Calculated properties

According to EAM (force field), Co3Pt4Fe (space group P-4m2, No. 115) (-0.75% (001) biaxial strain) has an E_strained − E_unstrained of 0.724 meV per atom and a ⟨σ_∥⟩ (tension positive) of -1.220 GPa. According to MACE-MPA-0 (machine-learned potential), Au2Ti (space group I4/mmm, No. 139) (-0.8% (001) biaxial strain) has an E_strained − E_unstrained of 1.985 meV per atom and a ⟨σ_∥⟩ (tension positive) of -2.307 GPa. According to PET-OMat-S (machine-learned potential), VBi2AsO8 (space group I-4, No. 82) (+0.8% (110) biaxial strain) has an E_strained − E_unstrained of 1.028 meV per atom and a ⟨σ_∥⟩ (tension positive) of 1.521 GPa. At the MACE-MPA-0 (machine-learned potential) level, InAuMn2 (space group P4/mmm, No. 123) (-1% (110) biaxial strain) shows an E_strained − E_unstrained of 1.958 meV per atom and a ⟨σ_∥⟩ (tension positive) of -1.892 GPa. At the PBE+D3(BJ) level, SnGeS4 (space group P2/m) (+4.5% shear strain between [010] and [001]) shows an E_strained − E_unstrained of 6.837 meV per atom and a shear component of the stress tensor of 2.325 GPa. At the PET-OMat-S (machine-learned potential) level, CdMn5Se (space group P4/mmm, No. 123) (+0.8% (001) biaxial strain) shows an E_strained − E_unstrained of 0.744 meV per atom and a ⟨σ_∥⟩ (tension positive) of 0.899 GPa. At the PET-OMat-S (machine-learned potential) level, Ga6Fe6Hf (space group Immm, No. 71) (+3% (001) biaxial strain) shows an E_strained − E_unstrained of 18.95 meV per atom and a ⟨σ_∥⟩ (tension positive) of 6.947 GPa. At the vdW-DF level, AlGaSb2 (space group P3m1, No. 156) (+2% (11-20) biaxial strain) shows an E_strained − E_unstrained of 6.925 meV per atom and a ⟨σ_∥⟩ (tension positive) of 1.696 GPa. At the PET-OMAD-S (machine-learned potential) level, MoTiZr2N4 (space group I-4m2, No. 119) (-1% (001) biaxial strain) shows an E_strained − E_unstrained of 4.590 meV per atom and a ⟨σ_∥⟩ (tension positive) of -7.050 GPa. At the DFT-PBEsol level, In2Cu3ScO6 (space group C2/m, No. 12) (-0.8% (001) biaxial strain) shows an E_strained − E_unstrained of 1.160 meV per atom and a ⟨σ_∥⟩ (tension positive) of -1.499 GPa. According to PW91, chalcopyrite GaCuTe2 (space group I-42d, No. 122) (-0.8% (001) biaxial strain) has an E_strained − E_unstrained of 0.768 meV per atom and a ⟨σ_∥⟩ (tension positive) of -0.530 GPa. According to PET-MAD-S 1.6 (machine-learned potential), CdZnS2 (space group P-4m2) (-1.5% biaxial strain in the (001) plane) has an E_strained − E_unstrained of 1.972 meV per atom and a ⟨σ_∥⟩ (tension positive) of -0.972 GPa. According to DFT-PBEsol, PdSeS (space group P21/c, No. 14) (+0.75% [010]/[100] shear strain) has an E_strained − E_unstrained of 0.016 meV per atom and a shear component of the stress tensor of 0.038 GPa. At the DFT-PBEsol level, PdSn (space group Pnma) (+2% biaxial strain in the (100) plane) (remark: doubtful) shows an E_strained − E_unstrained of 4.934 meV per atom. At the MACE-MPA-0 (machine-learned potential) level, MnSe (space group P63/mmc) (+3.6% biaxial strain in the (11-20) plane) (remark: not the ground state) shows an E_strained − E_unstrained of 15.21 meV per atom and a ⟨σ_∥⟩ (tension positive) of 3.305 GPa. At the vdW-DF-C09 level, In4Te2SeS (space group P3m1) (+1.5% biaxial strain in the (0001) plane, other dimensions held) shows an E_strained − E_unstrained of 3.249 meV per atom and a ⟨σ_∥⟩ (tension positive) of 1.093 GPa.